Calculated properties

| formula | symmetry | case | functional | bonds cut per unit area of the cleavage plane [per nm²] | elastic stiffness C′_33 (x′_3 along the plane normal) [GPa] |
|---|---|---|---|---|---|
| trigonal Pd2Al3 | P-3m1 | cleavage along the (11-20) plane, D5_13-type, Pd/Al termination on both fracture surfaces, cut across a 2.11 Å interplanar gap | DFT-r2SCAN | 42.5 | 238 |
| TaN | P-6m2 | cleavage on the (01-12) plane, WC-type structure, cut between atomic planes 0.42 Å apart, with N outermost on one side and Ta on the other | DFT-r2SCAN | 35.0 | 776 |